Calculated properties

DFT (r2SCAN) predicts that MoCr8 in I4/mmm, no. 139 (remark: without LO-TO splitting) has a highest Γ-point phonon frequency of 373 1/cm.

hybrid DFT (HSE06) gives K2CaCdSb2 in P-4m2, no. 115 a computed energy gap of 1.3 eV.

r²SCAN+rVV10 predicts that ZrMo2Si6 in C222 has a volume of 14 Å³ per atom.

DFT (r2SCAN) gives LaInF6 in Fm-3m a static εr of 6.